Calculated properties

Calculations on ThCo2Ni3 in No. 65 with r2SCAN meta-GGA yield a largest local moment of 1.68 μB, a magnetisation μ0M of 0.48 T, a magnitude of the spin polarisation of the Fermi-level density of states of 59 % and an E(lowest non-FM order) − E(FM) of 19 meV per magnetic atom.
With r2SCAN+U, we obtain for Cd3CoFe8O16 in No. 115 a largest local moment of 4.01 μB, a magnetisation μ0M of 0.00 T and an E(lowest non-FM order) − E(FM) of -35 meV per magnetic atom.